[r2SCAN+rVV10] barium hexafluoronickelate(IV) (11-20) (R-3m)/CuRhO₂ (01-12) (R-3m): W_sep = 1.50 J/m², minimum atom–atom distance between film and substrate = 2.02 Å, interface dipole potential = 2.27 eV
[r2SCAN+rVV10] P2/c InTaO4(010) on Ima2 Ca2Al2O5(010): W_sep = 1.96 J/m², minimum atom–atom distance between film and substrate = 1.85 Å, interface dipole potential = -0.289 eV
[r2SCAN+rVV10] aluminum (111) (Fm-3m)/dicobalt boride (101) (I4/mcm): W_sep = 4.07 J/m², minimum atom–atom distance between film and substrate = 2.18 Å, junction contact potential = -0.383 eV
[r2SCAN+rVV10] tantalum diantimonide (20-1) (C2/m)/GST (0001) (P-3m1) (remark: this method failed a lab check: work of separation): W_sep = 0.367 J/m²
[r2SCAN+rVV10] thorium mononitride (111) (Fm-3m)/tungsten (100) (Im-3m), lattice match 4: W_sep = 4.20 J/m², minimum atom–atom distance between film and substrate = 1.92 Å, junction contact potential = 0.296 eV
[r2SCAN+rVV10] molybdenum dioxide (010) (P2₁/c)/barium carbonate (001) (Pnma) (remark: this method failed a lab check: work of separation): W_sep = 0.339 J/m²
[r2SCAN+rVV10] zirconia (001) (P4₂/nmc)/Ba₄Sb₂O (001) (I4/mmm): W_sep = 0.833 J/m², minimum atom–atom distance between film and substrate = 2.74 Å, interface dipole potential = 1.26 eV
[r2SCAN+rVV10] R-3m GeSb2Te4(0001) on F-43m ZnTe(111)B: W_sep = 0.384 J/m², minimum atom–atom distance between film and substrate = 2.69 Å, interface dipole potential = -1.28 eV
[r2SCAN+rVV10] I4/mmm Sr4As2O(001) on Fm-3m RbBr(100): W_sep = 0.634 J/m², minimum atom–atom distance between film and substrate = 3.11 Å, interface dipole potential = 0.711 eV
[r2SCAN+rVV10] silver (110) (Fm-3m)/SrGa₄O₇ (110) (C2/c) (remark: this method failed a lab check: work of separation): W_sep = 1.25 J/m²
[r2SCAN+rVV10] chromium (110)/TaN-terminated tungsten carbide-type tantalum nitride (10−11) interface: W_sep = 4.12 J/m², interfacial work of adhesion (bounded above by 2γ of the metal) = 4.12 J/m², wetting angle = 71.6 deg, equilibrium interfacial distance d_0 = 1.95 Å
[r2SCAN+rVV10] copper (100) (Fm-3m)/AlInN₂ (100) (Pmc2₁) [wurtzite (11-20)] (remark: this method failed a lab check: work of separation): W_sep = 2.09 J/m²